Calculated properties

Formula  Space group  Case  Functional  Result
PtRh$_2$ (001) surface  I4/mmm  11.5 Å film  rev-vdW-DF2  work function Φ 5.47 eV
CdZn$_2$S$_3$ (110) surface  Cmc2$_1$  5.8 Å film  r²SCAN  EA 3.47 eV
Sn$_4$AuAg$_3$Sb$_4$  P$\bar{4}$3m  -  MACE-MPA-0 (machine-learned potential)  E$_{form}$ 0.02 eV/atom
Ni$_4$PtZr  F$\bar{4}$3m  -  HISS  volume per atom 12.5 Å³ per atom
Sr6Ga5N  R-3c  In substituting for Ga (3-fold site), 1 in 10  GGA-PBEsol  D(E) averaged from about 0.4 eV below to about 0.4 eV above E$_F$ 0.423 states/eV per atom
B2 ZnEr (110) surface  Pm$\bar{3}$m  7.4 Å film  GGA-PBEsol  degree of spin polarisation around E$_F$ -73.98 %; largest on-site spin moment 2.463 μB
Zn$_2$Sr$_4$SbP$_3$  Cm  -  MACE-MPA-0 (machine-learned potential)  volume per atom 27.1 Å³ per atom
SnHgSr  P6$_3$mc  -  HSE03  D(E) averaged from about 0.2 eV below to about 0.2 eV above E$_F$ 0.086 states/eV per atom